an adlayer of CHC on Al-terminated Al3Ti(110), 1.4 nm² cell
functional: rev-vdW-DF2
remark: the surface itself rearranges; lies above a mixture of thinner and denser layers in rev-vdW-DF2
work function (2.9 per nm²): 4.07 eV

NiAl (space group Pm-3m), free-standing 0.61 nm thick (110) film, 3 atomic layers, with 8.6 O atoms/nm² adsorbed in an ordered layer on the top face
functional: RPBE on rescaled r2SCAN geometries
remark: this method missed its lab check on elements' work functions
work function (mean of the top and bottom faces): 5.07 eV

an adlayer of atomic N on Rh(211), 1.07 nm² cell
functional: rev-vdW-DF2
work function (0.9 per nm²): 5.26 eV
mean Bader charge per adsorbate (0.9 per nm²): -0.70 e
work function (3.7 per nm²): 5.57 eV
mean Bader charge per adsorbate (3.7 per nm²): -0.73 e
work function (5.6 per nm²): 5.75 eV
mean Bader charge per adsorbate (5.6 per nm²): -0.72 e

pseudomorphic Zn on Al(100), 3 monolayers
functional: r2SCAN+rVV10
work function: 4.33 eV
shortest distance from the first layer to substrate Al: 2.76 Å
magnitude of the top layer's Hirshfeld spin moment per atom: 0.00 μB